Computed values

Calculations on an O atom (neighbours Ga at 1.84 Å (which has 4 O), Ga at 1.91 Å (5 O), Zn at 2.09 Å (4 O), In at 2.65 Å (6 O); 2.54 Å from the defect) at interstitial H (charge -1; as H on metal; nearest metals Zn at 1.8 Å, Zn at 2.0 Å, Ga at 2.0 Å, Ga at 2.8 Å and Zn at 3.1 Å) in amorphous InGaZnO4 generated with a cooling rate of 3 K/ps with HSE06 ΔSCF on r2SCAN geometries (remark: not checked against measurements; a learned potential made the glass; usually not the lowest form at this charge; without the cell's charged background, about 0.2 eV higher per unit of positive charge) yield an O 1s chemical shift in binding energy, referenced to the average of all O sites in the defect-free film of -0.56 eV.